Simulation summary

| compound | space group | theory | remark | Pugh's ratio B/G | compressional wave velocity [km s⁻¹] | shear-wave speed cs [km s⁻¹] | average speed of sound [km s⁻¹] | Debye characteristic temperature [K] | minimum lattice thermal conductivity [W/(m K)] |
|---|---|---|---|---|---|---|---|---|---|
| Co1 Ni2 Sn4 | R-3m | DFT (r2SCAN) | metallic, and in good metals electrons carry most of the heat | 2.07 | 4.47 | 2.42 | 2.70 | 305 | 0.74 |
| Pd4SnSb12 | Im-3 | r2SCAN+rVV10 | metallic, and in good metals electrons carry most of the heat | 3.24 | 3.86 | 1.81 | 2.03 | 207 | 0.48 |